Crystal	Symmetry	Functional	Result
Li2BeZnGa2As4	P-4m2	r2SCAN+rVV10	bulk modulus B_0 69 GPa
Cu4V6WTcO24	P2_1/c	r2SCAN+U+rVV10	total magnetic moment per atom 0.0 Bohr magnetons per atom
BiAlO3	R-3	r2SCAN meta-GGA	total magnetic moment per atom 0.0 Bohr magnetons per atom
Hf3Zn2N	Fd-3m	r2SCAN meta-GGA	shear modulus of elasticity 51 GPa; Young's modulus of elasticity 135 GPa